{"formula": "NbIr", "sg": "Pmma", "case": "Au replacing Nb (site 2 of 2), 1 in 12", "xc": "DFT (PBEsol)", "energy of substitution [eV]": 1.1}
{"formula": "orthorhombic Ga2Se3", "sg": "Imm2", "case": "Cd substituting for Ga, 1 in 18", "xc": "DFT (PBEsol)", "energy of substitution [eV]": 0.6}